Simulation summary

At the SevenNet-l3i5 (machine-learned potential) level, LaYO3 in P2/m shows a formation enthalpy of -3.44 eV atom⁻¹.
At the DFT (PBEsol) level, an ordered Zr0.5Ti0.5Si(100) slab in Pmn21 (7.4 Å thick film) shows a workfunction of 3.78 eV.
According to DFT-LDA, Sn-site Ge (Ge_Sn) in SnSb2Se2Te2 in R-3m (1 out of 4) has a near-Fermi-level density of states (DOS, window half-width ≈ 0.4 eV) of 0.389 states/eV per atom.
At the DFT (PBEsol) level, a hcp Cu(0001) slab (8.2 Å thick film) shows a near-Fermi-level density of states (DOS, window half-width ≈ 0.2 eV) of 0.359 states/eV per atom.
At the PET-MAD-S 1.6 (machine-learned potential) level, Cs2LiGaH5F in Cm shows a maximum zone-centre phonon frequency ω_max of the modelled cell of 1685 1/cm.
According to DFT (PBE), the (11-20) surface of ZnSnBi2 in R3m (4.7 Å film) has a mean nearest-neighbour (NN) spacing of 2.794 Å, a height difference between the highest and lowest nuclei in the film of 3.238 Å and a separation of the closest pair of atoms of 2.727 Å.
At the DFT-LDA level, the (001) surface of Cu2Ni3Sn2 in C2/m (4.8 Å film) (remark: doubtful: it includes the strain energy of another functional's geometry) shows a surface energy per unit area of 1.67 J m-2.
According to PW91, the (11-20) surface of Mg2SSe in P3m1 (8.3 Å film) has a computed band-gap energy of 3.07 eV.
At the MACE-MPA-0 (machine-learned potential) level, O-site Cl (Cl_O) (site 1 of 5) in ordered KTa0.5Nb0.5O3 in C2 (1 out of 18) (remark: doubtful: the cells may differ in a second way, such as a distortion that only some of them made, so their differences needn't come from the stated change) shows a substitutional energy of 2.31 eV.
At the PBE+D3(BJ) level, an ordered Sn0.5Si0.5O2(100) slab in I-4 (7.9 Å thick film) shows a computed band-gap energy of 3.07 eV.
At the DFT (PBEsol) level, an AgP2(001) slab in P21/c (10.7 Å thick film) shows a surface energy per unit area of 1.10 J m-2.
According to r²SCAN+D3(BJ), a tetragonal ZrO2(101) slab (14.7 Å thick film) has an ionization potential (IP) of 7.07 eV.
According to DFT (r2SCAN), a neutral S monovacancy (V_S) (site 2 of 2) in LiHS in Pcca (48-atom cell, μ_i = μ_i(pure element)) (remark: doubtful: it includes the strain energy of another functional's geometry) has a formation energy of 2.59 eV.
At the DFT (PBE) level, an InGaNSb(11-20) slab in P3m1 (3.9 Å thick film) shows an ionization potential (IP) of 4.75 eV.
At the rev-vdW-DF2 level, a 2D sheet of Ge3SSeTe in P3m1 (N = 3 layers) shows a mean nearest-neighbour (NN) spacing of 2.651 Å, an out-of-plane distance between the outermost atoms of 30.18 Å and an avg. interlayer spacing of 10.72 Å.
According to DFT (PBE), the (001) surface of α-cristobalite GeO2 in P41212 (18.0 Å film) has an ionization potential (IP) of 8.03 eV.
At the DFT (PBEsol) level, the (001) surface of HfZr2N3 in I4/mmm (20.6 Å film) shows a workfunction of 2.26 eV.
According to DFT (PBE), Si-site Ge (Ge_Si) in Sc4Ir7Si6 in Im-3m (1 out of 12) has a near-Fermi-level density of states (DOS, window half-width ≈ 0.4 eV) of 0.419 states/eV per atom.
At the DFT-LDA level, a GeSiN2O(001) slab in P21 (9.6 Å thick film) shows a CBM depth below vacuum of 4.09 eV.
According to vdW-DF2, Pb2CaWO6 in I4/m has a computed band-gap energy of 2.13 eV.
At the MS2 level, a 2D sheet of ordered AlTe0.5Se0.5 (remark: doubtful) shows a CBM depth below vacuum of 3.61 eV.
According to DFT (PBEsol), a slab cut parallel to the (111) plane of Cr (roughly 11 Å in thickness, outermost Cr sites occupied by Fe) (remark: doubtful) has a mean nearest-neighbour (NN) spacing of 2.353 Å, an out-of-plane distance between the outermost atoms of 10.25 Å and a substituent–host nearest-neighbor distance in the film of 2.271 Å.
According to DFT (PBE), IrCoSi4 in R-3m has a volume per atom of 14.2 Å^3/atom.
According to DFT (PBE), SiC in R3m (under -1% of biaxial strain in the (111) plane) has an a-axis length of 3.065 Å and a c-axis length of 7.617 Å.
According to DFT (PBEsol), an In3AsSb2(100) slab in I-4m2 (6.8 Å thick film) has a CBM depth below vacuum of 4.51 eV.
At the SevenNet-l3i5 (machine-learned potential) level, ordered Al0.2In0.4Ga0.4Sb in P1 shows a Voigt–Reuss–Hill shear modulus of 15.78 GPa, a Hill-averaged Young's modulus of 41.21 GPa, a maximum zone-centre phonon frequency ω_max of the modelled cell of 261.6 1/cm, a mixing energy relative to In3Ga2Sb5 and Al3Ga2Sb5 in the C2 structure of 0.698 meV per atom, a ν_VRH of 0.306 and an empirical-model Hv of 2.383 GPa.
At the HSE06+D4 level, the (11-20) surface of Hg4ZnS5 in R3m (8.3 Å film) shows a CBM depth below vacuum of 4.56 eV.
At the HSEsol level, the (110) surface of chalcopyrite AgInSe2 in I-42d (4.3 Å film) shows a CBM depth below vacuum of 3.80 eV.
At the DFT (PBE) level, a neutral Nb monovacancy (V_Nb) in NbTi3Si4 in Pmmm (32-atom cell, μ_i = μ_i(pure element)) shows a formation energy of 1.57 eV.
According to DFT (PBE), Fe-site Ni (Ni_Fe) (next to 8 Fe) in D03 Fe3Al (1 out of 24) has a near-Fermi-level density of states (DOS, window half-width ≈ 0.4 eV) of 0.996 states/eV per atom, a degree of spin polarisation around E_F of -41.32 %, a total magnetization of the cell of 45.9 μB and a highest spin moment of any atom of 2.368 μB.
According to r²SCAN+rVV10, Al-site Sn (Sn_Al) (next to 6 Ni) in PtNi2CuAl6 in P3m1 (1 out of 18) has a near-Fermi-level density of states (DOS, window half-width ≈ 0.4 eV) of 0.198 states/eV per atom.
According to DFT (PBEsol), a Sr2N(11-20) slab in R-3m (7.6 Å thick film) has a surface energy per unit area of 0.58 J m-2.